1. Al4CN2O (I-42m), neutral O vacancy, 40-atom cell: DD-RSH-CAM calculated largest gap near E_F 3.246 eV, calculated electronic gap between occupied and empty levels 3.246 eV
2. VW, thin film exposing the (001) face, ~9 Å slab cut parallel to {110} of the cubic parent structure, with Cr occupying the outermost V sites: r2SCAN work function Φ 4.76 eV
3. TiAu4 (#87), (101) face, 16.9 Å thin film: HSE06 work function Φ 5.03 eV
4. Y8GeAs4S3 (#166), neutral B_i, 32-atom supercell: LDA D(E) averaged from about 0.4 eV below to about 0.4 eV above E_F 0.256 states/eV per atom
5. NiBiSe (#198), (001) face, 6.1 Å thin film: r2SCAN mean nearest-neighbor separation 2.429 Å, film thickness (nucleus to nucleus) 5.170 Å, shortest interatomic distance d_min 2.294 Å
6. PtCo2CuAl4 (#139): HSE06 (remark: doubtful: it includes the strain energy of another functional's geometry) formation energy -0.66 eV per atom
7. lanthanum monoantimonide, thin film exposing the (110) face, ~15 Å thick, outermost La replaced by Y: HSE03 D(E) averaged from about 0.2 eV below to about 0.2 eV above E_F 0.406 states/eV per atom
8. A15 Zr3Au (Pm-3n): OFR2 calculated bandgap energy 0.00 eV; vs lab value: band gap 0 eV (a metal, no gap)
9. trititanium aluminide (#59): BLYP D(E) averaged from about 0.2 eV below to about 0.2 eV above E_F 0.991 states/eV per atom
10. Mo2CoNi2Si4 (#164): PBEsol D(E) averaged from about 0.2 eV below to about 0.2 eV above E_F 0.947 states/eV per atom
11. Hf2TiRh2NiAl3 (Amm2): HSE06 D(E) averaged from about 0.4 eV below to about 0.4 eV above E_F 0.285 states/eV per atom
12. Sr2AsCl (#166): LDA (remark: without LO-TO splitting) highest optical phonon frequency at Γ 169 cm-1
13. LaScLu2S6 (#31): r2SCAN density ρ 5.269 g cm⁻³, mean nearest-neighbor separation 2.641 Å, cell parameter a 9.821 Å, cell length b 7.116 Å, c 6.548 Å, La–neighbour distance averaged over the 6 closest atoms 2.965 Å
14. VNbO4 (#113), (100) face, 4.7 Å thin film: PBEsol work function Φ 5.06 eV
15. Mg14YSn (#187), neutral V_Mg (next to 10 Mg and 2 Sn), 32-atom supercell: N12-SX D(E) averaged from about 0.4 eV below to about 0.4 eV above E_F 0.402 states/eV per atom
16. TiFeIrGa (#216), (110) face, 8.4 Å thin film: PBEsol work function Φ 4.65 eV
17. Fe2Co2PtNi (P-3m1), (10-10) surface, 3.5 Å film: BEEF-vdW magnetization M 1.75 Bohr magnetons per atom
18. ordered W2.5Mo0.5Al (#115), neutral V_Al, 32-atom cell, chemical potentials of the pure elements: BEEF-vdW (remark: doubtful: it includes the strain energy of another functional's geometry) ΔE_f 3.61 eV
19. Ca2VIr3 (#194), (10-10) face, 14.2 Å thin film: PBEsol D(E) averaged from about 0.2 eV below to about 0.2 eV above E_F 0.692 states/eV per atom
20. Pd5Sn, thin film exposing the (110) face, ≈9-Å-thick layer, film plane {111} in the underlying cubic frame: HSEsol calculated bandgap energy 0.00 eV
21. Hf2PtSe4Te2, two-dimensional structure: HSE06 cell parameter a 3.832 Å, cell length b 19.27 Å, vertical distance between the top and bottom atoms 3.452 Å
22. Y3CuAg2 (#123): HSE06 calculated bandgap energy 0.00 eV
23. Cd4HgS3Se2 (R3m), (010) surface, 8.4 Å film: PBEsol specific surface energy 0.33 J m⁻²
24. L12 Fe3Pt (Pm-3m), Zn substituting for Pt, 25% Zn: HSE06 (remark: doubtful: the cells may be in different spin or electronic states, so their differences needn't come from the stated change) D(E) averaged from about 0.4 eV below to about 0.4 eV above E_F 0.308 states/eV per atom, electron spin polarization in an energy window around E_F -36.69 %, net magnetic moment of the simulation cell (spin only) 38.66 μB, maximum spin magnetic moment on a single atom 3.274 μB
25. CaAuInGa (#36): r2SCAN formation energy -0.62 eV per atom
26. NaMg2AlS4 (I-42m): r²SCAN+rVV10 V/N 22.4 Å³/atom
27. SnGeTe2 (Fdd2), (100) surface, 19.4 Å film: MACE-MPA-0 (machine-learned potential) specific surface energy 0.28 J m⁻²
28. ordered In3Se3.5S0.5 (#160), far configuration: r²SCAN+rVV10 (remark: doubtful: it includes the strain energy of another functional's geometry) energy of the pair relative to the two isolated defects 0.057 eV
29. ordered Ca4As2.5P0.5 (#82), Ge_As (site 1 of 2), substituted fraction x = 1/10: LDA D(E) averaged from about 0.4 eV below to about 0.4 eV above E_F 0.481 states/eV per atom
30. α-La2W2O9, Hf_La (site 2 of 2), substituted fraction x = 1/4: LDA calculated largest gap near E_F 2.939 eV, calculated electronic gap between occupied and empty levels 0.150 eV
31. calcium wolframate (#88), Ru_Ca, substituted fraction x = 1/8: PBEsol ΔE_sub 9.23 eV
32. In2Ga2BAs5 (R3m), (11-20) surface, 8.0 Å film: r²SCAN+D3(BJ) (remark: doubtful: it includes the strain energy of another functional's geometry) specific surface energy 0.55 J m⁻²